Relaxed structures from a DFT study of interstitial As in GaAl3P4 (P-43m)

They can include metastable forms and reference structures, such as a clean host or a free molecule. Learned potentials proposed many of the starting structures, and made any amorphous part.

A periodic cell (Al18AsGa6P24, atomic moments summing to 0.5 μB), relaxed in r2SCAN with forces of up to 0.18 eV/Å left:
49
Lattice="-5.4726 -5.4726 5.4726 -5.4726 5.4726 5.4726 -5.4726 0 -10.9453" pbc="T T T"
P -7.026 1.27 -6.95
P -9.579 -1.425 -6.823
P -9.577 4.076 -6.822
Ga -5.927 -0.539 -5.78
Al -8.207 2.697 -5.468
Al -8.284 -2.846 -5.436
Ga -10.917 5.409 -5.392
P -9.582 1.308 -4.17
P -9.589 -4.179 -4.023
P -6.969 -1.525 -4.01
P -12.261 -1.399 -4.032
Al -10.992 2.593 -2.819
Al -13.673 -0.041 -2.706
Al -8.225 0.045 -2.747
Al -10.911 -2.803 -2.619
Al -2.618 -0.046 -2.598
P -9.611 3.89 -1.485
P -4.101 -1.381 -1.364
P -9.532 -1.311 -1.351
P -6.828 1.384 -1.39
P -12.33 1.327 -1.336
As -9.965 -4.24 -0.071
Al -8.028 -2.577 0.019
Ga -10.941 -0.016 0.027
Ga -5.423 0.065 -0.038
Al -8.222 2.697 0.01
P -4.112 1.41 1.325
P -12.302 -1.397 1.398
P -6.702 -1.258 1.398
P -9.564 1.343 1.388
P -6.855 4.093 1.377
P -9.092 -3.661 1.895
Al -2.861 -0.07 2.638
Al -5.477 2.721 2.746
Al -5.467 -2.758 2.764
Al -13.688 -0.028 2.822
Al -8.179 0.004 2.756
Al -10.911 2.688 2.76
Al -10.924 -2.613 2.878
P -6.828 1.354 4.125
P -6.755 -4.13 4.21
P -9.521 -1.287 4.219
P -12.261 1.358 4.154
Al -8.148 -2.723 5.519
Ga -5.477 -0.066 5.464
Al -8.225 2.7 5.473
Ga -10.917 0.027 5.559
P -6.873 4.046 6.841
P -9.552 1.364 6.902

A periodic cell (Al18AsGa6P24, charge -1), relaxed in r2SCAN with forces of up to 0.23 eV/Å left:
49
Lattice="-5.4726 -5.4726 5.4726 -5.4726 5.4726 5.4726 -5.4726 0 -10.9453" pbc="T T T"
P -6.794 1.366 -6.906
Ga -10.932 -0.004 -5.483
Ga -5.447 0.028 -5.519
Al -8.173 2.678 -5.494
Al -8.221 -2.705 -5.449
As -10.439 -3.789 -4.962
P -12.328 -1.3 -4.072
P -6.794 -1.299 -4.148
P -9.565 1.366 -4.109
P -8.797 -3.695 -3.321
Al -2.823 -0.069 -2.851
Al -5.539 -2.761 -2.743
Al -10.893 -2.693 -2.726
Al -13.683 0.034 -2.699
Al -8.198 -0.006 -2.744
Al -10.965 2.675 -2.727
Al -5.426 2.699 -2.737
P -4.131 -1.413 -1.403
P -6.822 1.349 -1.38
P -9.584 -1.286 -1.31
P -12.336 1.365 -1.303
P -9.589 4.021 -1.348
Al -8.183 -2.735 -0.037
Ga -5.455 -0.034 -0.025
Al -8.209 2.672 0.006
Ga -10.933 0.037 0.057
P -9.571 -4.093 1.294
P -4.075 1.353 1.287
P -12.272 -1.436 1.359
P -6.827 -1.377 1.364
P -9.578 1.371 1.422
P -6.836 4.043 1.351
Al -8.204 -0.027 2.734
Al -2.715 0.037 2.669
Al -5.466 2.645 2.677
Al -5.471 -2.743 2.771
Al -13.507 -0.196 2.916
P -6.958 -4.196 3.944
P -4.066 3.97 4.013
P -9.53 -1.403 4.115
P -4.062 -1.297 4.05
P -6.843 1.343 4.093
P -12.203 1.289 4.221
Ga -5.691 5.109 5.214
Al -8.118 -2.765 5.461
Al -8.265 2.666 5.452
Ga -10.857 -0.058 5.553
P -6.913 3.979 6.842
P -9.576 1.359 6.901

A periodic cell (Al18AsGa6P24, charge +2, atomic moments summing to 0.6 μB), relaxed in r2SCAN:
49
Lattice="-5.4726 -5.4726 5.4726 -5.4726 5.4726 5.4726 -5.4726 0 -10.9453" pbc="T T T"
Ga -5.479 -0.017 -10.893
Al -8.193 -0.091 -8.181
P -9.576 -1.414 -6.828
P -6.886 1.353 -6.847
Al -8.219 -2.785 -5.462
Ga -10.89 -0.017 -5.452
Ga -5.57 -0.037 -5.483
Al -8.225 2.707 -5.456
P -9.594 -4.12 -4.091
P -6.844 -1.436 -4.094
P -12.253 -1.342 -4.072
P -9.547 1.334 -4.071
P -4.211 1.263 -4.056
Al -10.952 -2.778 -2.73
Al -8.213 -0.088 -2.718
Al -13.659 -0.043 -2.697
Al -2.764 0.002 -2.701
Al -10.946 2.699 -2.735
P -7.023 1.682 -1.527
P -4.009 -1.636 -1.433
P -12.315 1.361 -1.372
P -9.648 4.132 -1.377
P -9.58 -1.441 -1.346
P -15.044 -1.344 -1.299
As -6.17 -1.163 -0.69
Ga -10.963 -0.038 -0.07
Al -8.332 -2.923 0.018
Ga -5.479 1.014 0.032
Al -8.336 2.858 0.055
P -12.334 -1.343 1.318
P -9.542 1.269 1.288
P -6.865 4.102 1.409
P -6.917 -1.631 1.478
P -3.949 1.569 1.533
Al -10.906 -2.619 2.636
Al -10.951 2.55 2.628
Al -13.719 -0.039 2.715
Al -8.186 0.003 2.729
Al -5.404 -2.87 2.809
Al -5.487 2.825 2.849
P -9.547 -1.374 4.098
P -12.333 1.278 4.102
P -6.792 1.32 4.104
P -6.865 -4.146 4.155
Al -8.104 -2.645 5.473
Ga -10.948 -0.035 5.482
Al -8.15 2.598 5.552
P -6.844 4.059 6.843
P -9.565 1.276 6.868

A periodic cell (Al18AsGa6P24, charge +4, atomic moments summing to 0.5 μB), relaxed in r2SCAN:
49
Lattice="-5.4726 -5.4726 5.4726 -5.4726 5.4726 5.4726 -5.4726 0 -10.9453" pbc="T T T"
P -6.834 -1.298 -9.552
Al -5.462 0.011 -8.199
P -6.836 1.401 -6.839
Al -8.163 -2.581 -5.505
Al -8.237 2.892 -5.423
Ga -5.42 0.06 -5.284
P -9.563 -4.066 -4.084
P -6.842 -1.313 -4.056
P -9.538 1.427 -4.137
Al -5.429 -2.656 -2.7
As -10.936 -2.46 -2.728
Al -8.158 0.129 -2.749
Al -2.726 0.072 -2.73
Al -10.936 2.654 -2.728
P -4.087 -1.265 -1.356
P -6.819 1.459 -1.365
P -9.563 4.172 -1.376
P -6.791 -4.002 -1.328
P -9.527 -1.189 -1.319
P -12.332 1.426 -1.315
Al -8.178 -2.667 0.016
Ga -5.479 0.066 -0.003
Ga -10.94 0.13 0.063
Al -8.121 2.755 0.074
P -4.134 1.47 1.348
P -9.541 -3.992 1.399
P -12.258 -1.309 1.365
P -6.849 -1.268 1.361
P -9.557 1.466 1.391
P -6.833 4.209 1.371
Al -5.5 -2.65 2.705
Al -8.199 0.075 2.746
Al -2.904 0.068 2.708
Al -5.496 2.816 2.72
Al -10.904 -2.648 2.783
Al -13.494 0.07 2.785
P -6.859 -3.994 4.091
P -9.549 -1.27 4.128
P -4.143 -1.315 4.121
P -6.837 1.461 4.103
Ga -5.504 -5.41 5.302
Ga -5.452 0.126 5.429
Al -8.274 2.755 5.415
Al -8.221 -2.669 5.475
Ga -10.914 0.07 5.493
P -6.871 -1.19 6.81
P -9.577 1.463 6.857
Al -8.24 0.131 8.239
P -9.555 -1.311 9.546

A periodic cell (Al18AsGa6P24, charge +3), relaxed in r2SCAN:
49
Lattice="-5.4726 -5.4726 5.4726 -5.4726 5.4726 5.4726 -5.4726 0 -10.9453" pbc="T T T"
Al -8.143 -0.06 -8.147
P -9.558 -1.414 -6.832
P -6.804 1.333 -6.789
P -9.55 4.088 -6.815
Al -8.23 -2.826 -5.468
Ga -5.469 -0.083 -5.476
Al -8.186 2.727 -5.471
Ga -10.929 5.424 -5.461
P -9.626 1.396 -4.162
P -9.565 -4.174 -4.097
P -12.246 -1.396 -4.058
P -6.84 -1.446 -4.084
P -12.309 4.074 -4.1
P -4.179 1.203 -3.989
Al -8.32 0.044 -2.872
Al -10.917 -2.836 -2.75
Al -13.639 -0.057 -2.702
Al -2.687 -0.063 -2.696
Al -10.955 2.716 -2.724
Al -5.451 2.697 -2.71
P -9.552 4.042 -1.35
P -9.539 -1.434 -1.339
P -4.089 -1.444 -1.318
P -12.281 1.326 -1.348
P -6.83 1.288 -1.332
As -6.827 -1.364 -1.206
Ga -10.959 -0.049 0.025
Al -8.21 2.7 0.037
Al -8.353 -2.97 0.153
Ga -5.213 0.151 0.177
P -9.52 1.258 1.34
P -12.291 -1.423 1.412
P -6.823 -1.447 1.365
P -6.825 4.048 1.381
P -3.955 1.456 1.516
Al -10.852 2.581 2.649
Al -13.694 -0.05 2.734
Al -5.393 -2.84 2.752
Al -8.207 -0.049 2.763
Al -5.463 2.741 2.805
P -6.822 -4.141 4.117
P -9.557 -1.432 4.127
P -12.3 1.321 4.145
P -6.832 1.317 4.096
Al -8.119 -2.73 5.493
Ga -10.889 -0.062 5.526
Ga -5.466 -0.055 5.462
Al -8.171 2.636 5.538
P -9.53 1.282 6.869

A periodic cell (Al18AsGa6P24, charge +2, atomic moments summing to 0.5 μB), relaxed in r2SCAN:
49
Lattice="-5.4726 -5.4726 5.4726 -5.4726 5.4726 5.4726 -5.4726 0 -10.9453" pbc="T T T"
P -6.839 -1.38 -9.54
Al -8.209 -0.031 -8.185
P -9.559 -1.403 -6.818
P -6.852 1.287 -6.772
P -9.581 4.07 -6.8
Al -8.128 2.778 -5.498
Al -8.231 -2.715 -5.381
Ga -5.435 -0.03 -5.405
Ga -10.935 5.433 -5.43
P -9.55 -4.164 -4.072
P -6.8 -1.399 -4.051
P -9.578 1.431 -4.067
P -4.096 1.336 -4.028
P -10.609 -0.336 -3.04
Al -10.97 -2.934 -2.713
Al -5.442 -2.742 -2.651
Al -13.736 0.024 -2.655
Al -8.024 0.028 -2.695
Al -2.717 -0.04 -2.679
Al -5.442 2.727 -2.677
Al -10.983 2.79 -2.639
P -4.089 -1.375 -1.305
P -12.349 1.392 -1.285
P -6.796 1.393 -1.277
P -9.566 4.088 -1.298
As -9.551 -1.409 -1.195
Ga -5.444 -0.021 0.053
Al -8.204 2.731 0.065
Al -8.048 -2.904 0.163
Ga -11.024 0.078 0.176
P -6.81 -1.381 1.43
P -9.564 1.38 1.445
P -4.085 1.357 1.42
P -6.831 4.094 1.407
P -12.323 -1.396 1.453
Al -5.463 2.735 2.747
Al -5.456 -2.774 2.77
Al -13.683 -0.031 2.814
Al -8.216 -0.03 2.764
P -6.799 -4.15 4.131
P -12.264 1.312 4.141
P -6.882 1.403 4.088
P -9.542 -1.393 4.151
Ga -5.498 0.011 5.29
Al -8.235 -2.848 5.428
Ga -10.915 -0.048 5.523
Al -8.211 2.732 5.526
P -6.898 -1.39 6.874
P -9.569 1.353 6.867

A periodic cell (Al18AsGa6P24, charge +2, atomic moments summing to 0.5 μB), relaxed in r2SCAN:
49
Lattice="-5.4726 -5.4726 5.4726 -5.4726 5.4726 5.4726 -5.4726 0 -10.9453" pbc="T T T"
Ga -5.482 -0.013 -10.902
P -6.832 -1.37 -9.542
Al -8.183 0.02 -8.187
P -9.547 -1.313 -6.801
P -6.796 1.339 -6.817
Ga -10.929 0.053 -5.462
Ga -5.41 0.012 -5.44
Al -8.152 2.666 -5.437
Al -8.15 -2.54 -5.286
P -12.186 -1.528 -4.216
P -9.514 -4.119 -4.093
P -9.563 1.36 -4.064
P -6.75 -1.272 -3.974
Al -10.844 2.834 -2.756
Al -10.889 -2.796 -2.689
Al -8.19 0.032 -2.662
Al -2.733 -0.036 -2.733
Al -5.462 2.705 -2.733
As -14.265 1.176 -1.755
P -9.548 -1.386 -1.355
P -4.07 -1.389 -1.328
P -6.815 1.38 -1.333
P -9.513 4.139 -1.338
P -12.104 1.618 -1.176
Al -8.174 -2.74 0.031
Ga -5.456 -0.011 -0.001
Al -8.204 2.711 0.005
Ga -10.902 -0.069 0.051
P -9.53 -4.101 1.394
P -12.304 -1.389 1.38
P -6.816 -1.36 1.381
P -9.566 1.357 1.382
P -4.072 1.353 1.363
P -6.857 4.051 1.397
Al -8.227 -0.038 2.735
Al -5.556 2.597 2.705
Al -5.481 -2.687 2.777
Al -13.621 0.002 2.76
Al -10.895 2.724 2.778
P -6.79 -4.172 4.059
P -9.556 -1.414 4.112
P -6.883 1.301 4.122
P -12.268 1.37 4.139
P -4.216 3.884 4.159
Al -8.168 -2.842 5.392
Ga -11.012 -0.132 5.44
Al -8.131 2.748 5.467
P -9.53 1.358 6.828
Al -8.563 -0.744 7.74

A periodic cell (Al18AsGa6P24, atomic moments summing to 0.5 μB), relaxed in r2SCAN with forces of up to 0.20 eV/Å left:
49
Lattice="-5.4726 -5.4726 5.4726 -5.4726 5.4726 5.4726 -5.4726 0 -10.9453" pbc="T T T"
Al -8.131 -0.037 -8.148
P -6.819 1.389 -6.83
Al -8.182 -2.825 -5.564
Ga -5.5 0.021 -5.47
Al -8.208 2.736 -5.495
Ga -10.924 5.421 -5.442
P -6.865 -1.447 -4.225
P -9.635 1.331 -4.225
P -9.554 -4.12 -4.129
P -4.115 1.352 -4.074
P -12.275 4.065 -4.081
Al -8.283 -0.051 -2.903
Al -10.923 -2.759 -2.758
Al -10.892 2.715 -2.755
Al -5.483 -2.708 -2.729
Al -2.74 -0.028 -2.68
P -7.388 1.968 -1.809
As -6.156 0.12 -1.524
P -12.288 1.331 -1.47
P -9.546 -1.384 -1.403
P -9.622 4.176 -1.373
P -3.92 -1.565 -1.306
Ga -10.915 0.037 -0.093
Al -8.198 -2.762 -0.009
Al -8.318 2.872 0.095
Ga -5.111 -0.361 0.464
P -12.304 -1.275 1.244
P -9.582 1.355 1.366
P -6.832 4.105 1.408
P -6.847 -1.526 1.508
P -4.005 1.372 1.493
Al -10.963 -2.619 2.617
Al -13.66 0.004 2.717
Al -8.232 -0.039 2.731
Al -5.453 -2.867 2.81
Al -5.483 2.709 2.769
P -9.595 -1.404 4.112
P -4.08 -1.433 4.077
P -6.818 1.268 4.07
P -12.301 1.363 4.102
P -4.105 4.085 4.096
P -6.837 -4.181 4.166
Ga -5.477 -0.086 5.403
Al -8.206 -2.782 5.461
Ga -10.953 -0.023 5.47
Al -8.076 2.586 5.537
P -6.832 -1.421 6.808
P -9.564 1.303 6.846
Al -8.194 -0.068 8.178

A periodic cell (Al18AsGa6P24, charge -1), relaxed in r2SCAN with forces of up to 0.22 eV/Å left:
49
Lattice="-5.4726 -5.4726 5.4726 -5.4726 5.4726 5.4726 -5.4726 0 -10.9453" pbc="T T T"
Al -8.255 -0.084 -8.144
P -9.634 -1.388 -6.752
P -6.88 1.305 -6.808
P -9.559 4.057 -6.809
Ga -5.493 -0.088 -5.477
Al -8.273 -2.78 -5.424
Al -8.202 2.698 -5.423
Ga -10.945 5.39 -5.446
P -9.627 -4.148 -4.058
P -6.899 -1.406 -4.091
P -9.599 1.338 -4.068
P -4.201 1.29 -4.114
P -12.325 4.064 -4.048
Al -11.031 -2.774 -2.72
Al -5.517 -2.726 -2.707
Al -8.28 -0.078 -2.7
Al -10.966 2.686 -2.703
Al -5.499 2.701 -2.705
Al -2.86 0.034 -2.619
P -6.912 1.283 -1.373
P -9.588 4.057 -1.372
P -6.969 -3.999 -1.337
P -9.692 -1.389 -1.342
P -4.152 -1.406 -1.325
P -12.367 1.358 -1.335
Ga -10.994 0.007 0.038
Ga -5.466 -0.008 -0.01
Al -8.184 2.758 0.011
Al -8.329 -2.687 0.078
P -6.802 -1.334 1.306
P -12.33 -1.366 1.428
P -4.102 1.282 1.438
P -9.621 1.417 1.363
P -7.013 4.16 1.548
Al -8.084 0.162 2.608
Al -5.473 2.76 2.723
Al -5.577 -2.687 2.836
Al -13.712 -0.007 2.788
P -8.867 -1.797 3.388
P -6.843 1.423 4.146
P -6.839 -4.183 4.196
As -10.483 -1.712 5.015
Al -8.246 -2.772 5.501
Ga -5.519 0.005 5.51
Al -8.246 2.75 5.517
Ga -11.236 0.331 5.761
P -6.909 -1.365 6.857
P -9.612 1.475 6.973
Al -8.261 -0.007 8.239

A periodic cell (Al18AsGa6P24, charge +3), relaxed in r2SCAN:
49
Lattice="-5.4726 -5.4726 5.4726 -5.4726 5.4726 5.4726 -5.4726 0 -10.9453" pbc="T T T"
P -9.562 -1.445 -6.802
P -6.912 1.311 -6.802
Al -8.086 -2.719 -5.481
Ga -10.824 0.037 -5.505
Ga -10.979 -5.382 -5.376
Ga -5.302 -0.052 -5.434
Al -8.192 2.742 -5.328
P -9.385 -4.171 -4.141
P -6.753 -1.348 -4.121
P -12.257 4.076 -4.102
P -9.544 1.346 -4.049
Al -8.075 0.03 -2.755
Al -13.664 -2.746 -2.733
As -10.7 -2.721 -2.713
Al -2.697 -0.012 -2.749
Al -13.679 0.158 -2.725
Al -10.891 2.742 -2.712
P -15.012 -1.369 -1.364
P -4.036 -1.375 -1.378
P -12.228 1.363 -1.356
P -6.76 1.398 -1.37
P -9.495 4.099 -1.396
P -9.36 -1.305 -1.308
Ga -5.502 -0.09 -0.089
Al -8.086 -2.766 0.025
Ga -10.858 -0.007 -0.006
Al -8.156 2.729 -0.007
P -6.809 4.121 1.344
P -9.498 -4.089 1.363
P -12.218 -1.372 1.352
P -6.785 -1.35 1.395
P -9.512 1.375 1.351
P -4.074 1.368 1.383
Al -10.877 -2.742 2.714
Al -5.455 -2.739 2.737
Al -2.745 -0.154 2.742
Al -8.176 0.01 2.721
Al -10.873 2.731 2.721
Al -5.581 2.735 2.747
Al -13.546 -0.037 2.769
P -6.801 -4.119 4.094
P -9.564 -1.336 4.062
P -6.824 1.336 4.144
P -12.233 1.377 4.095
Al -8.218 -2.73 5.33
Ga -10.898 0.006 5.462
Al -8.179 2.737 5.477
P -6.924 -1.323 6.808
P -9.573 1.406 6.826

A periodic cell (Al18AsGa6P24, charge +3), relaxed in r2SCAN:
49
Lattice="-5.4726 -5.4726 5.4726 -5.4726 5.4726 5.4726 -5.4726 0 -10.9453" pbc="T T T"
Al -8.163 -0.018 -8.146
P -9.577 -1.37 -6.831
P -6.823 1.374 -6.79
Al -8.252 -2.781 -5.464
Ga -5.479 -0.029 -5.473
Al -8.2 2.767 -5.467
Ga -10.948 5.465 -5.463
P -9.633 1.437 -4.152
P -9.593 -4.126 -4.098
P -6.847 -1.402 -4.08
P -12.273 -1.347 -4.062
P -4.184 1.271 -4.005
Al -8.33 0.084 -2.845
Al -10.945 -2.784 -2.75
Al -13.656 -0.009 -2.699
Al -2.71 -0.006 -2.71
Al -10.97 2.762 -2.726
P -9.561 -1.395 -1.354
P -9.568 4.098 -1.357
P -6.831 -4.098 -1.337
P -4.111 -1.401 -1.329
P -15.035 -1.341 -1.338
P -6.836 1.34 -1.338
P -12.301 1.378 -1.346
As -6.76 -1.36 -1.25
Ga -10.975 -0.015 0.004
Al -8.219 2.753 0.019
Al -8.366 -2.89 0.133
Ga -5.263 0.205 0.2
P -9.51 1.28 1.309
P -12.307 -1.37 1.407
P -6.825 -1.4 1.365
P -1.383 -1.355 1.371
P -6.845 4.094 1.379
P -3.974 1.501 1.518
Al -10.839 2.595 2.608
Al -13.712 0.004 2.723
Al -5.418 -2.795 2.758
Al -10.941 -2.723 2.759
Al -8.211 -0.008 2.765
Al -5.478 2.792 2.808
P -6.848 -4.1 4.121
P -9.576 -1.38 4.125
P -6.843 1.363 4.099
Al -8.145 -2.683 5.491
Ga -10.905 -0.012 5.531
Ga -5.476 -0.009 5.47
Al -8.189 2.677 5.539
P -9.548 1.332 6.874

A periodic cell (Al18AsGa6P24, atomic moments summing to 0.4 μB), relaxed in r2SCAN:
49
Lattice="-5.4726 -5.4726 5.4726 -5.4726 5.4726 5.4726 -5.4726 0 -10.9453" pbc="T T T"
Ga -5.489 -0.031 -10.881
P -6.901 1.358 -6.859
P -9.567 -1.421 -6.849
Al -8.211 -2.781 -5.468
Ga -10.868 -0.021 -5.45
Ga -5.596 -0.023 -5.48
Al -8.225 2.715 -5.456
P -9.587 -4.127 -4.093
P -12.253 -1.355 -4.092
P -6.85 -1.438 -4.09
P -9.524 1.318 -4.06
P -4.223 1.263 -4.064
P -12.322 4.048 -4.091
Al -10.946 -2.772 -2.731
Al -13.655 -0.056 -2.707
Al -2.787 -0.01 -2.686
Al -10.931 2.7 -2.735
Al -8.128 -0.058 -2.643
P -7.039 1.783 -1.569
P -3.981 -1.684 -1.437
P -9.562 -1.445 -1.355
P -12.312 1.357 -1.388
P -9.682 4.165 -1.375
P -15.05 -1.342 -1.299
As -6.028 -1.051 -0.545
Ga -10.947 -0.033 -0.082
Al -8.308 -2.954 -0.003
Al -8.333 2.866 0.015
Ga -5.929 1.075 0.379
P -12.314 -1.337 1.29
P -9.559 1.296 1.273
P -6.866 4.114 1.405
P -6.937 -1.783 1.493
P -3.968 1.566 1.461
Al -8.073 0.027 2.608
Al -10.9 -2.612 2.65
Al -13.706 -0.063 2.71
Al -2.756 -0.045 2.719
Al -10.949 2.568 2.666
Al -5.409 -2.92 2.827
Al -5.453 2.798 2.807
P -9.491 -1.328 4.035
P -12.331 1.253 4.083
P -6.753 1.31 4.102
P -6.869 -4.172 4.175
Al -8.144 -2.656 5.449
Ga -10.934 -0.062 5.453
Al -8.127 2.575 5.528
P -9.554 1.263 6.855

A periodic cell (Al18AsGa6P24, charge +2, atomic moments summing to 0.5 μB), relaxed in r2SCAN with forces of up to 0.18 eV/Å left:
49
Lattice="-5.4726 -5.4726 5.4726 -5.4726 5.4726 5.4726 -5.4726 0 -10.9453" pbc="T T T"
P -6.89 1.336 -6.877
Al -8.229 -2.712 -5.577
Ga -5.466 0.028 -5.541
Al -8.248 2.705 -5.517
P -9.657 -4.181 -4.252
P -6.835 -1.345 -4.166
P -9.611 1.359 -4.151
P -4.129 1.347 -4.123
Al -11.116 -2.738 -2.773
Al -2.762 -0.026 -2.766
Al -8.211 0.067 -2.787
Al -10.973 2.711 -2.784
Al -5.483 2.71 -2.751
As -8.445 -3.028 -2.558
P -4.111 -1.373 -1.378
P -9.644 -1.279 -1.353
P -12.349 1.363 -1.414
P -6.845 1.359 -1.387
P -9.625 4.047 -1.379
Ga -5.477 -0.009 -0.03
Al -8.219 2.707 -0.033
Al -8.223 -2.729 0.117
Ga -11.058 0.098 0.059
P -12.317 -1.427 1.316
P -4.123 1.352 1.331
P -6.829 -1.356 1.367
P -9.574 1.354 1.352
P -6.882 4.06 1.36
Al -5.489 -2.764 2.711
Al -13.71 -0.195 2.712
Al -8.216 -0.012 2.726
Al -2.777 -0.021 2.686
Al -5.498 2.687 2.7
Al -10.893 2.757 2.697
P -4.115 4.062 4.045
P -6.871 -4.127 4.057
P -9.575 -1.404 4.064
P -4.145 -1.368 4.055
P -12.225 1.296 4.13
P -6.864 1.353 4.079
Ga -5.615 5.316 5.322
Al -8.228 -2.774 5.442
Ga -5.497 -0.008 5.425
Al -8.239 2.698 5.437
Ga -10.857 -0.156 5.561
P -6.886 -1.357 6.775
P -9.598 1.344 6.821
P -6.891 4.062 6.818
Al -8.236 -0.02 8.178

A periodic cell (Al36AsGa12P48, charge -1), relaxed in r2SCAN:
97
Lattice="5.4726 10.9453 5.4726 5.4726 5.4726 -10.9453 -5.4726 10.9453 -5.4726" pbc="T T T"
As 2.217 18.188 -14.191
Al 2.987 16.152 -13.424
P 4.101 12.329 -12.312
P 1.355 14.963 -12.258
P 4.251 17.725 -12.162
Ga 0.011 16.429 -10.958
Al 2.729 19.143 -10.986
Ga 5.461 21.883 -10.951
Al 2.77 8.213 -10.937
Ga 0.004 10.956 -10.93
Ga 5.469 10.955 -10.947
Al 2.738 13.646 -10.89
Ga 5.568 16.391 -10.844
P 4.041 9.675 -9.552
P 6.843 12.319 -9.573
P 4.118 15.037 -9.551
P -1.367 15.068 -9.581
P 1.376 17.794 -9.587
P 6.863 17.835 -9.553
P 4.085 20.522 -9.584
P 6.842 23.237 -9.573
P 1.323 12.344 -9.535
Al 8.156 16.395 -8.258
Al 2.749 5.479 -8.218
Al 0.011 8.217 -8.208
Al 5.454 8.261 -8.245
Al 8.201 10.931 -8.21
Al -2.748 10.952 -8.194
Al 2.697 11.005 -8.182
Al -0.041 13.703 -8.175
Al 5.467 13.659 -8.188
Al 2.738 16.42 -8.213
Al 5.468 19.178 -8.199
Al 2.736 21.897 -8.207
Al 5.474 24.593 -8.208
P 4.131 6.848 -6.878
P 1.359 9.596 -6.837
P 6.79 9.646 -6.797
P -1.408 12.321 -6.81
P 4.077 12.346 -6.808
P 6.831 15.04 -6.838
P 1.366 15.068 -6.843
P 4.101 17.797 -6.846
P 1.375 20.533 -6.84
P 6.848 20.531 -6.823
P 4.096 23.259 -6.829
Al 2.736 2.746 -5.46
Ga 0.012 5.487 -5.468
Al 2.765 8.232 -5.512
Ga -0.015 10.958 -5.455
Al 8.183 13.648 -5.471
Al -2.785 13.731 -5.494
Al 2.715 13.705 -5.455
Ga 5.477 16.429 -5.473
Ga 0.033 16.471 -5.471
Al 2.759 19.18 -5.472
Ga 5.469 11.003 -5.434
P -1.336 15.115 -4.153
P 1.405 6.875 -4.147
P -1.318 9.494 -4.114
P 4.098 9.597 -4.104
P 1.355 12.321 -4.09
P 6.826 12.342 -4.06
P 9.54 14.985 -4.094
P 4.106 15.063 -4.099
P 1.41 17.811 -4.116
P 6.853 17.796 -4.105
P 4.108 20.538 -4.089
Al 2.759 5.535 -2.775
Al 5.485 8.233 -2.755
Al 0 19.121 -2.763
Al 0.002 2.743 -2.705
Al -2.725 5.466 -2.724
Al 0.048 8.174 -2.73
Al 2.73 10.949 -2.729
Al -0.049 13.669 -2.742
Al 5.466 13.707 -2.71
Al 2.736 16.421 -2.735
P 1.388 4.204 -1.434
P 4.134 6.872 -1.391
P 1.388 9.568 -1.353
P 4.099 12.322 -1.362
P 1.351 15.053 -1.388
P 6.851 15.066 -1.363
P -1.378 17.783 -1.378
P 4.111 17.788 -1.377
P 1.38 20.454 -1.405
Al 2.751 8.188 -0.006
Ga 5.473 10.951 0.008
Al 2.738 13.707 -0.008
Al 2.735 19.119 0.006
P 0.604 1.763 0.605
P 4.102 9.566 1.359
P 6.838 12.325 1.382
P 4.117 15.058 1.37
P 3.994 12.285 3.995
Ga 5.296 10.753 5.293

A periodic cell (Al36AsGa12P48, charge +1), relaxed in r2SCAN:
97
Lattice="5.4726 10.9453 5.4726 5.4726 5.4726 -10.9453 -5.4726 10.9453 -5.4726" pbc="T T T"
Al 0.01 13.685 -13.673
P 1.373 15.053 -12.308
P 4.098 17.775 -12.311
Al 2.812 8.324 -10.969
Ga 0.002 10.991 -10.943
Al -2.726 13.681 -10.934
Al 2.745 13.691 -10.939
Ga 0.008 16.421 -10.938
Ga 5.467 16.41 -10.945
Al 2.734 19.135 -10.946
P 4.1 20.596 -9.675
P 4.159 9.613 -9.576
P 1.382 12.327 -9.565
P 4.134 15.032 -9.559
P -1.362 15.053 -9.575
P 1.397 17.764 -9.551
P 6.812 17.795 -9.554
Al 5.479 13.524 -8.303
Al 5.508 19.337 -8.327
Al 5.48 8.196 -8.215
Al 2.725 10.916 -8.22
Al -2.752 10.987 -8.19
Al 0.005 13.69 -8.202
Al 2.789 16.396 -8.156
Al 8.182 16.431 -8.188
Al 0 19.134 -8.214
Al 2.742 21.869 -8.203
Al -0.025 8.326 -8.126
P 3.889 18.246 -7.044
P 4.093 12.245 -6.851
P 6.98 14.757 -6.938
P 4.093 23.266 -6.855
P 4.096 6.838 -6.85
P 1.37 9.615 -6.784
P 6.845 9.556 -6.844
P -1.373 12.334 -6.834
P 1.386 15.032 -6.815
P 9.551 17.791 -6.827
P 1.266 20.601 -6.85
P 6.857 20.583 -6.849
As 4.893 15.327 -6.075
Al 2.729 8.195 -5.465
Ga 5.471 10.901 -5.475
Al 2.644 13.53 -5.467
Al -2.744 13.681 -5.469
Ga 0.001 16.41 -5.479
Ga 10.94 16.416 -5.475
Ga 5.411 17.494 -5.514
Ga -0.057 10.932 -5.45
Al 8.301 13.559 -5.419
Al 2.608 19.345 -5.434
P 1.364 6.83 -4.106
P -1.398 9.548 -4.104
P 4.101 9.555 -4.102
P 1.297 12.242 -4.063
P -4.107 12.302 -4.108
P 6.848 12.269 -4.097
P -1.357 15.038 -4.112
P 9.574 15.042 -4.103
P 1.389 17.797 -4.132
P 4.096 20.583 -4.087
P 4.018 14.771 -3.98
P 6.962 18.021 -3.978
Al -2.718 5.514 -2.752
Al 2.76 16.436 -2.766
Al 0.012 19.161 -2.75
Al 2.734 5.462 -2.742
Al 0.003 8.209 -2.744
Al -2.74 10.935 -2.738
Al 2.726 10.909 -2.73
Al -0.012 13.675 -2.726
Al -2.73 16.383 -2.748
Al 8.211 16.384 -2.73
Al 5.525 13.565 -2.65
P 1.369 4.073 -1.4
P 4.109 6.828 -1.378
P -1.362 6.861 -1.373
P 1.362 9.564 -1.357
P 1.4 15.05 -1.405
P 6.844 15.038 -1.368
P -1.329 17.76 -1.417
P 4.117 17.79 -1.389
P 1.364 20.531 -1.377
P 4.052 12.294 -1.334
Ga 0.02 5.455 -0.06
Ga 0.044 16.442 -0.06
Al 2.748 8.199 -0.014
Ga 5.409 10.974 0.038
Al 2.72 13.689 0.013
Ga 5.472 16.414 -0.003
Al 2.725 19.147 -0.018
P 1.408 6.767 1.291
P 4.07 9.576 1.395
P 6.825 12.326 1.366
P 4.095 15.058 1.364
P 1.366 17.8 1.355
Al 5.453 13.673 2.725
